With rev-vdW-DF2, we obtain for the reaction Hf(N(CH3)2)2N* → Hf(N(CH3)2)2* + N* on Hf/N-terminated HfN(100) (remark: the program warned about an electronic state) a d_TS(Hf-N), breaking bond of 2.81 Å, a rigid-slab imaginary frequency at the first-order saddle point, given as a positive number of 223 cm-1, a total net Bader charge of the adsorbed species in the TS geometry of -1.33 e and a ΔZPE‡ (forward) of -0.06 eV.